Computed values

DFT (r2SCAN) run on ScRhSi (Pnma), (112) facet finished: surface energy σ = 1.8 J/m^2
the study of adsorption in HSE06+D4 (starting from r2SCAN's structures) run on β-MgMoO4 (C2/m), (001) surface, slab: large finished: HSE06-D4 adsorption energy of CO = -0.63 eV